Computed values

Crystal  System  Functional  Remark  Energy relative to the monoclinic film [meV per formula unit]
polar orthorhombic (Pca21) ZrO2 with Al on 12.5% of the cation sites and compensating vacancies on 3.12% of the O sites  clamped to the polar phase's (001) plane at 0% biaxial strain, in its own lowest orientation, one quasi-random Zr28Al4O62 cell  GGA-PBEsol  not checked against measurements; the best-oriented polar phase is strongly distorted  33.0